First-principles data

Compound  System  Theory  Remark  Result
gaseous SbO2F  name: fluorodioxoantimony  binary-encounter-Bethe (BEB) theory on Hartree-Fock orbitals with an ωB97M-V threshold  not checked against measurements  electron-impact ionization rate coefficient (Maxwellian electrons, kT = 2 eV) 4.4e-17 m³/s; electron-impact ionization rate coefficient (Maxwellian electrons, kT = 3 eV) 5.6e-16 m³/s; electron-impact ionization rate coefficient (Maxwellian electrons, kT = 5 eV) 5.1e-15 m³/s; electron-impact ionization rate coefficient (Maxwellian electrons, kT = 10 eV) 3.4e-14 m³/s
Ru(0001), with a full layer of H in fcc hollows  C atom (in C6H18N3Sn; bonded to 3 H and N; one of 6 alike) of reacted Sn(NMe2)4 (split into C6H18N3Sn (on Ru) and C2H7N (with H from the slab, with no bond to the surface)), coverage 0.99 per nm²  r2SCAN on r2SCAN+rVV10 geometries  other products may be lower  Bader charge of C (ground state) 0.39 e; range of the initial-state C 1s shifts over the like atoms (highest less lowest) 0.13 eV